Calculated properties

Q: What does HSE06-D3(BJ)//r2SCAN+rVV10 give for the etch step (*N)3SiF + CF4(g) → (*N)2SiF2 + *N(CF3) (CF4 breaking the Si-N back bond) on amorphous Si3N4 with 4.3 F and 4.3 NH per nm² (at the Si that starts bonded to F at 1.58, N at 1.73, N at 1.77 and N at 1.80 Å, whose 1.73 Å bond breaks, 1.16 nm² cell) (remark: its edge-sharing tetrahedra may be unusually reactive; one patch of a glass that a learned potential made; one site of one small amorphous model; the surface is metastable, as it has a lower form)?
A: The calculated energy gap Eg of the thin slab with its surface states after reaction, before product desorption is 4.86 eV.